Formula; Space group; Case; Theory; Remark; Length of the most stretched Zr–N bond at 36% tensile strain [angstrom]; Length of the most stretched Zr–N bond at 39% tensile strain [angstrom]; Length of the most stretched Zr–N bond at 42% tensile strain [angstrom]; Length of the most stretched Zr–N bond at 45% tensile strain [angstrom]; Length of the most stretched Zr–N bond at 48% tensile strain [angstrom]; Length of the most stretched Zr–N bond at 51% tensile strain [angstrom]
ZrN; Fm-3m; in uniaxial strain normal to (111), lateral lattice held; r2SCAN; past the first instability in r2SCAN; 2.598; 2.625; 2.653; 2.681; 2.710; 2.739